Calculated properties

| Compound | Symmetry | System | Theory | Conduction band minimum below the vacuum level [eV] |
|---|---|---|---|---|
| MgCd2Te3 | Cmc21 | (110) surface, 4.5 Å film | HSE06 | 2.97 |